First-principles data

TiCoCuAl (P4mm), (110) surface, 7.9 Å film / DFT-PBE / density of states N(E) averaged over approximately EF ± 0.2 eV 0.735 states/eV per atom
wurtzite CdS (P6₃mc, #186), point defect As_{S}, under -0.8% of biaxial strain in the (0001) plane, 25% As / DFT (LDA) (remark: doubtful) / net μ_spin per cell 0.008 μ_B / maximum atom-resolved spin moment 0.002 μ_B